Computed values

Within r2SCAN, Ca₂Ir₄AlGe₃ (No. 115) is found to have a small-sphere absorption in water over the 400–700 nm range of 18 μm²/μm³ and a small-sphere absorption in water over the 700–1350 nm range of 5.8 μm²/μm³.
Within r2SCAN, Au₃ZnGa (No. 11) is found to have a small-sphere absorption in water over the 400–700 nm range of 13 μm²/μm³ and a small-sphere absorption in water over the 700–1350 nm range of 2.4 μm²/μm³.
Within r2SCAN, Tc5Si3 (I4/mcm) is found to have a small-sphere absorption in water over the 400–700 nm range of 12 μm²/μm³ and a small-sphere absorption in water over the 700–1350 nm range of 4.4 μm²/μm³.
Within r2SCAN, Sc₃HfTi₂N₆ (No. 12) is found to have a small-sphere absorption in water over the 400–700 nm range of 28 μm²/μm³ and a small-sphere absorption in water over the 700–1350 nm range of 14 μm²/μm³.
D023 MgAg₃ was studied in r2SCAN, where its small-sphere absorption in water over the 400–700 nm range equals 28 μm²/μm³ and its small-sphere absorption in water over the 700–1350 nm range equals 0.66 μm²/μm³.
HfPd5 (C2/m) was studied in r2SCAN, where its small-sphere absorption in water over the 400–700 nm range equals 12 μm²/μm³ and its small-sphere absorption in water over the 700–1350 nm range equals 4.6 μm²/μm³.
Within r2SCAN, Sr₃Au₆Ge₂Si (No. 164) is found to have a small-sphere absorption in water over the 400–700 nm range of 16 μm²/μm³ and a small-sphere absorption in water over the 700–1350 nm range of 6.4 μm²/μm³.
Within r2SCAN, CuAu₅ (No. 65) is found to have a small-sphere absorption in water over the 400–700 nm range of 31 μm²/μm³ and a small-sphere absorption in water over the 700–1350 nm range of 0.96 μm²/μm³.
Within r2SCAN, BaTiIr (P4/nmm) is found to have a small-sphere absorption in water over the 400–700 nm range of 20 μm²/μm³ and a small-sphere absorption in water over the 700–1350 nm range of 6.2 μm²/μm³.
Within r²SCAN+U, Ba₂FeO₄ (No. 139) is found to have a small-sphere absorption in water over the 400–700 nm range of 9.4 μm²/μm³ and a small-sphere absorption in water over the 700–1350 nm range of 10 μm²/μm³.
Within r2SCAN, La₂Ag₅Al₅ (No. 47) is found to have a small-sphere absorption in water over the 400–700 nm range of 15 μm²/μm³ and a small-sphere absorption in water over the 700–1350 nm range of 5.6 μm²/μm³.
Within r²SCAN+rVV10, NaAgCl₅ (No. 15) is found to have a small-sphere absorption in water over the 400–700 nm range of 9.9 μm²/μm³ and a small-sphere absorption in water over the 700–1350 nm range of 13 μm²/μm³.
Ba₂Au₃Bi (No. 69) was studied in r2SCAN, where its small-sphere absorption in water over the 400–700 nm range equals 20 μm²/μm³ and its small-sphere absorption in water over the 700–1350 nm range equals 5.2 μm²/μm³.
MgRuAl₄ (No. 51) was studied in r2SCAN, where its small-sphere absorption in water over the 400–700 nm range equals 8.9 μm²/μm³ and its small-sphere absorption in water over the 700–1350 nm range equals 3.7 μm²/μm³.
Within r2SCAN, LuNi4Au (F-43m) is found to have a small-sphere absorption in water over the 400–700 nm range of 20 μm²/μm³ and a small-sphere absorption in water over the 700–1350 nm range of 3.6 μm²/μm³.
Within r2SCAN, Cu7Ag (C2/m) is found to have a small-sphere absorption in water over the 400–700 nm range of 29 μm²/μm³ and a small-sphere absorption in water over the 700–1350 nm range of 1.1 μm²/μm³.
Within r2SCAN, La₄Ni₃Si (No. 25) is found to have a small-sphere absorption in water over the 400–700 nm range of 15 μm²/μm³ and a small-sphere absorption in water over the 700–1350 nm range of 5.5 μm²/μm³.
Within r2SCAN, MgNi₂RuC (No. 123) is found to have a small-sphere absorption in water over the 400–700 nm range of 21 μm²/μm³ and a small-sphere absorption in water over the 700–1350 nm range of 3.9 μm²/μm³.
SrScMgPt2 (I-4m2) was studied in r2SCAN, where its small-sphere absorption in water over the 400–700 nm range equals 20 μm²/μm³ and its small-sphere absorption in water over the 700–1350 nm range equals 7.7 μm²/μm³.
Nb₄SnGeB₂ (No. 187) was studied in r2SCAN, where its small-sphere absorption in water over the 400–700 nm range equals 11 μm²/μm³ and its small-sphere absorption in water over the 700–1350 nm range equals 5.8 μm²/μm³.
CaLaPdSi₃ (No. 69) was studied in r2SCAN, where its small-sphere absorption in water over the 400–700 nm range equals 13 μm²/μm³ and its small-sphere absorption in water over the 700–1350 nm range equals 5.6 μm²/μm³.
Within r2SCAN, Sc₂MgSn₂ (No. 127) is found to have a small-sphere absorption in water over the 400–700 nm range of 14 μm²/μm³ and a small-sphere absorption in water over the 700–1350 nm range of 5.0 μm²/μm³.
SrSc₄Pd₅ (No. 123) was studied in r2SCAN, where its small-sphere absorption in water over the 400–700 nm range equals 32 μm²/μm³ and its small-sphere absorption in water over the 700–1350 nm range equals 5.3 μm²/μm³.
Within r2SCAN, Ti₆GaC₄ (No. 63) is found to have a small-sphere absorption in water over the 400–700 nm range of 12 μm²/μm³ and a small-sphere absorption in water over the 700–1350 nm range of 5.4 μm²/μm³.
Sc₂ZrAg₆ (No. 12) was studied in r2SCAN, where its small-sphere absorption in water over the 400–700 nm range equals 20 μm²/μm³ and its small-sphere absorption in water over the 700–1350 nm range equals 5.8 μm²/μm³.
Within r2SCAN, Ba₂SrCa (No. 47) is found to have a small-sphere absorption in water over the 400–700 nm range of 57 μm²/μm³ and a small-sphere absorption in water over the 700–1350 nm range of 9.7 μm²/μm³.
Ti₂Ru (No. 63) was studied in r2SCAN, where its small-sphere absorption in water over the 400–700 nm range equals 8.9 μm²/μm³ and its small-sphere absorption in water over the 700–1350 nm range equals 3.8 μm²/μm³.
Ag₃Au₂In₂ (No. 12) was studied in r2SCAN, where its small-sphere absorption in water over the 400–700 nm range equals 13 μm²/μm³ and its small-sphere absorption in water over the 700–1350 nm range equals 2.5 μm²/μm³.
PtCrO4 (I41md) was studied in r2SCAN, where its small-sphere absorption in water over the 400–700 nm range equals 6.8 μm²/μm³ and its small-sphere absorption in water over the 700–1350 nm range equals 6.0 μm²/μm³.
ScPd₂Zn (No. 225) was studied in r2SCAN, where its small-sphere absorption in water over the 400–700 nm range equals 25 μm²/μm³ and its small-sphere absorption in water over the 700–1350 nm range equals 6.9 μm²/μm³.
Within r2SCAN, Y₂Si₃ (No. 44) is found to have a small-sphere absorption in water over the 400–700 nm range of 14 μm²/μm³ and a small-sphere absorption in water over the 700–1350 nm range of 5.5 μm²/μm³.
YSc₂GaO (No. 123) was studied in r2SCAN, where its small-sphere absorption in water over the 400–700 nm range equals 18 μm²/μm³ and its small-sphere absorption in water over the 700–1350 nm range equals 4.5 μm²/μm³.